Calculated properties

FeNiAs4 (R-3m), (11-20) slab, d_slab = 8.2 Å; RPBE (remark: doubtful); E_vac − EF: 4.6 eV
ordered GeS1.25Se0.75, two-dimensional structure; WC (remark: doubtful); E_vac − EF: 5.7 eV
AlB2-type lutetium diboride, (11-20) slab, d_slab = 8.0 Å; rev-vdW-DF2; E_vac − EF: 3.7 eV
ordered Sn0.5Si0.5 (Pmma), (100) slab, 8.5 Å thick hydrogen-passivated film; PBE; E_vac − EF: 3.9 eV
TaW3Ag (Cm), (010) slab, d_slab = 9.1 Å; PBEsol; E_vac − EF: 4.8 eV
SnBiSbS4, point defect Br_S (next to 3 Sb and 3 Sn) in a sheet, 1 out of 16; PBE; E_vac − EF: 4.8 eV
Ni3Al4 (C2/m), (001) surface, 13.7 Å film; PBE; E_vac − EF: 4.4 eV
AuBi2 (Fm-3m), (111) slab, d_slab = 16.4 Å; r2SCAN+D4; E_vac − EF: 4.2 eV
HfZrAs4 (Pmn21), (100) surface, 5.5 Å film; PBE; E_vac − EF: 4.5 eV
TaNbS4 (Cm), sheet, 2 layers; PBE+D3(BJ); E_vac − EF: 6.0 eV
AlIr (R-3m), (11-20) slab, d_slab = 8.4 Å; PBE; E_vac − EF: 4.5 eV
TaMoCN (P3m1), (11-20) slab, d_slab = 8.8 Å; r²SCAN; E_vac − EF: 3.9 eV
pyrite-type gold diantimonide, (001) slab, d_slab = 6.7 Å; PBEsol; E_vac − EF: 4.6 eV
vanadium monoboride (VB), film, in (110) orientation,, thickness ~8 Å, Ta replacing the outermost V atoms; PBE; E_vac − EF: 4.3 eV
CsCl-type ruthenium monosilicide (Pm-3m), (110) slab, d_slab = 10.3 Å; PBE; E_vac − EF: 5.1 eV
CoNiSi2 (P2_1), (001) slab, d_slab = 8.9 Å; optB86b-vdW; E_vac − EF: 4.9 eV
L11 NiCu, (11-20) slab, d_slab = 6.2 Å; PBEsol; E_vac − EF: 4.7 eV
FeB-type YNi (Pnma), (010) slab, d_slab = 4.1 Å; PBEsol (remark: doubtful); E_vac − EF: 3.2 eV
ordered YAlGe0.5Si0.5 (Amm2), (010) slab, d_slab = 8.0 Å; PBE; E_vac − EF: 3.3 eV
CrNbC2 (P-6m2), (11-20) slab, d_slab = 4.4 Å; r²SCAN (remark: doubtful); E_vac − EF: 3.9 eV
L12 FePd3 (Pm-3m), (111) surface, 8.8 Å film; PBEsol; E_vac − EF: 5.1 eV
HfSeTe (P3m1), two-dimensional structure, 4L; LDA (remark: doubtful); E_vac − EF: 5.1 eV
ordered W0.6Mo0.4 (C2/m), (100) slab, d_slab = 7.0 Å; PBEsol; E_vac − EF: 4.2 eV
NbRh, film, in (110) orientation,, thickness ~8 Å, Co replacing the outermost Rh atoms; LDA (remark: doubtful); E_vac − EF: 4.4 eV